Simulation summary

| Crystal | Case | Method | Remark | log10 of the site-normalised net rate (s⁻¹) at 150 °C, parallel reactions not considered | log10 of the site-normalised net rate (s⁻¹) at 250 °C, parallel reactions not considered | log10 of the site-normalised net rate (s⁻¹) at 350 °C, parallel reactions not considered | log10 of the site-normalised net rate (s⁻¹) at 450 °C, parallel reactions not considered |
|---|---|---|---|---|---|---|---|
| non-crystalline SiO$_2$ with 4.1 surface OH groups per square nanometer | reaction O-H* + GaCl3 → O-GaCl2* + HCl, 1.45 nm² cell, gas at 10 Pa | transition-state theory on ωB97M-V//r2SCAN+rVV10 | r2SCAN+rVV10 missed its lab check on sticking probabilities; one patch of a glass that a learned potential made; the adsorbed and transition states count from slightly different forms of the surface; the reference surface relaxed to a lower form; the slab has a lower form | 2.0 | 3.0 | 2.4 | 2.0 |